Compound	Space group	Functional	Density [g cm⁻³]	Conventional unit-cell parameter β [deg]	Average Ir-site bond length (12 nearest neighbors) [Å]
IrAu5	C2/m	DFT-r2SCAN	19.22	103.7	2.856